Q: What does HSE06 give for ZnNaRbO2 [#15]?
A: The density is 4.289 g/cm³, the mean distance to the nearest neighbour is 2.249 Å, the lattice constant a is 6.796 Å, the lattice constant b is 10.04 Å, the lattice constant c is 5.568 Å and the β of the conventional cell is 123.0 °.

Task: estimate the r2SCAN result for Mo4Ti5 [#164].
Answer: density 7.151 g/cm³, mean distance to the nearest neighbour 2.527 Å, lattice constant a 4.586 Å, lattice constant c 7.943 Å and mean distance from the Ti site to its first shell of neighbours 2.926 Å